DFT results

- La2GeI2 (space group R-3m): r2SCAN+D4 calculated band gap E_g 0.6 eV
- Ti3Re6Al (space group Amm2), (010)-oriented surface: PBEsol E_vac − E_F 4.8 eV
- Co3Mn10N13 (space group R3m): r²SCAN crystallographic density D_x 6.25 g cm⁻³, formation energy with respect to competing phases 44 meV/atom, cohesive energy 4.59 eV/atom, density of states at the Fermi energy 0.37 per eV per atom
- Sn2GeTe3 (space group P3m1), temperature: 600, bands: hse06, carriers: electrons, doping: 19: strained cells' levels (r2SCAN, without spin-orbit coupling) deformation potential Ξ of the conduction band 3.0 eV